Crystal	Symmetry	System	Theory	Remark	Result
HfNi2Si2	P4/nmm, no. 129	neutral nickel vacancy (5-fold site), supercell size: 40 atoms	SG4	-	DOS within ~0.4 eV of E_F 0.487 states/eV per atom
La2PtAl3	R-3m	Zn substituting for Al, 1 in 12	r²SCAN	-	DOS within ~0.4 eV of E_F 0.531 states/eV per atom
rock-salt ScSe	Fm-3m	Re substituting for Sc, 12.5% Re	DFT-LDA	-	DOS within ~0.4 eV of E_F 0.499 states/eV per atom
ZrNbSe2Te2	P2/m, no. 10	bismuth substitutional on tellurium, 1 of 8 replaced	r²SCAN+D3(BJ)+SOC	-	DOS within ~0.4 eV of E_F 0.536 states/eV per atom
Mg2Au4CuSn	R-3m	-	r²SCAN+SOC	-	DOS within ~0.4 eV of E_F 0.281 states/eV per atom
Si4CGe3	P3m1, no. 156	-	r²SCAN	-	DOS within ~0.4 eV of E_F 0.102 states/eV per atom
D03 Cu3Al	-	bismuth substitutional on aluminum, 25% Bi doping	OFR2	doubtful	DOS within ~0.4 eV of E_F 0.309 states/eV per atom
Ta3ReS6Se2	Cm, no. 8	antimony substitutional on selenium, 1 of 4 replaced	rVV10	-	DOS within ~0.4 eV of E_F 0.356 states/eV per atom
Mn2IrRh2PtGa2	P-4m2, no. 115	-	HSE	-	DOS within ~0.4 eV of E_F 0.131 states/eV per atom; spin polarisation in the vicinity of the Fermi level 22.17 %; largest atomic spin magnetic moment 4.157 μ_B
PtNi3Si4	P21/m, no. 11	-	HSE	-	DOS within ~0.4 eV of E_F 0.204 states/eV per atom
Pt3TeSSe4	P3m1, no. 156	iron substitutional on tellurium, 1 of 4 replaced	r²SCAN+rVV10	-	DOS within ~0.4 eV of E_F 0.239 states/eV per atom; spin polarisation in the vicinity of the Fermi level 10.69 %; net spin magnetization integrated over the cell 4.295 μ_B; largest atomic spin magnetic moment 3.542 μ_B
Ti5W3C4	R3m, no. 160	vanadium substitutional on tungsten (site 3 of 3), 1 of 12 replaced	SOGGA	-	DOS within ~0.4 eV of E_F 0.693 states/eV per atom
IrAl3	P63/mmc, no. 194	palladium substitutional on iridium, 25% Pd doping	HSE	-	DOS within ~0.4 eV of E_F 0.196 states/eV per atom
Zr2Ti3Ni2	C2/m, no. 12	gold substitutional on nickel, 1 of 8 replaced	r²SCAN	-	DOS within ~0.4 eV of E_F 1.039 states/eV per atom
Sr2CoO2Br2	I4/mmm, no. 139	phosphorus substitutional on oxygen, 1 of 10 replaced	r²SCAN	-	DOS within ~0.4 eV of E_F 0.067 states/eV per atom; spin polarisation in the vicinity of the Fermi level -43.14 %; net spin magnetization integrated over the cell 14 μ_B; largest atomic spin magnetic moment 2.494 μ_B
Ba3TaSn2O9	P4/mmm, no. 123	-	mBEEF	-	DOS within ~0.4 eV of E_F 0.106 states/eV per atom